DFT results

Crystal; System; Functional; Remark; Transition-state energy relative to the gas-phase reactant [eV]
the reaction HI* → H* + I* on Ru(0001) precovered with 1.3 hfac per nm²; 1.59 nm² cell, hfac: hexafluoroacetylacetonate; rev-vdW-DF2; "this method missed its lab check on clean surfaces' barriers; any barrier to entering the layer is left out; the saddle is mainly another motion than the bond's breaking"; -0.96